First-principles data

Co5Ni7 (Cmmm) by GGA-PBEsol => net magnetization 1.05 μB per atom
MnPd4 (P-1) by SCAN+rVV10 => net magnetization 0.00 μB per atom
NbTiO4 (I-4m2) by r²SCAN => net magnetization 0.11 μB per atom
CuWBa2O6 (I4/mmm), (001)-plane biaxial strain: +2% by GGA-PBEsol => net magnetization 0.10 μB per atom
AgAuEu (C2/m) by r²SCAN => net magnetization 2.35 μB per atom
Ru3CrLa2P4 (P-4m2) by GGA-PBEsol => net magnetization 0.24 μB per atom
sodium hexafluoroiridate(IV) (P-31m), +1% biaxial strain parallel to (0001), zero out-of-plane strain by r²SCAN => net magnetization 0.11 μB per atom
Pd7CoB4 (Amm2) by v2-sregTM => net magnetization 0.08 μB per atom
Co4IrTi (F-43m), +2.4% [001] uniaxial strain by GGA-PBEsol => net magnetization 0.99 μB per atom
Eu4Sb2O (I4/mmm), (001)-plane biaxial strain: +1.6% by HSE => net magnetization 4.00 μB per atom
MnTiVS4 (Cm) by DFT-LDA => net magnetization 0.33 μB per atom
CdMnOS (Pmmn), spins up-down-up-down by DFT-LDA => net magnetization 0.00 μB per atom
Ga3Co2Fe (P4/mmm), (001)-plane biaxial strain: +3% by WC => net magnetization 0.03 μB per atom
Sr2LaFe3O9 (P-3m1), -1% biaxial strain in the (0001) plane by GGA-PBEsol => net magnetization 0.64 μB per atom
manganese ditelluride (R-3m) by r²SCAN => net magnetization 1.05 μB per atom
Al2MnV (P4/mmm) by DFT-LDA => net magnetization 0.50 μB per atom
CaCrO2 (P4/mmm) by LDA (VWN) (remark: not the ground state) => net magnetization 0.69 μB per atom
Gd2Sn2O7 (Fd-3m), +3.6% shear strain between [110] and [001] by GGA-PBEsol => net magnetization 1.27 μB per atom
NiCo4RhIr2 (P4/mmm) by r²SCAN => net magnetization 1.46 μB per atom
CoMn (Pm-3m), +4.5% [001] uniaxial strain by PBEsol+SOC => net magnetization 2.00 μB per atom
RuMgO4 (I4_1/amd) by DFT-LDA => net magnetization 0.00 μB per atom
AlCo2W (Fm-3m), in the TaCo2Al lattice by GGA-PBEsol => net magnetization 0.48 μB per atom
CsCl-type CoSi (Pm-3m) by N12 => net magnetization 0.24 μB per atom
Cu5NiPt4 (P4/mmm), (001)-plane biaxial strain: -1% by DFT-LDA => net magnetization 0.04 μB per atom
Fe3CuN (Pm-3m) by r²SCAN+SOC => net magnetization 1.60 μB per atom
Gd2CN2O2 (P-3m1), +1.5% biaxial strain parallel to (0001), zero out-of-plane strain by HSE => net magnetization 2.00 μB per atom
MnCaAs (P4/nmm), pressurized to 4.5 GPa by GGA-PBEsol => net magnetization 0.69 μB per atom
Cd3Cu2Mn3 (Immm) by TM => net magnetization 1.44 μB per atom
Zn4FeRu (Pmmm) by WC => net magnetization 0.32 μB per atom
Ir13Cr3 (Amm2) by MVS => net magnetization 0.32 μB per atom
VMg4O5 (I4/m), parallel spins by WC+U => net magnetization 0.30 μB per atom
CoMn2Cr (Fm-3m), (110)-plane biaxial strain: +2.4% by GGA-PBEsol (remark: doubtful) => net magnetization 1.21 μB per atom